## RbBeAs in P6₃/mmc
r2SCAN+rVV10 results
formation energy from the elements: -0.50 eV atom⁻¹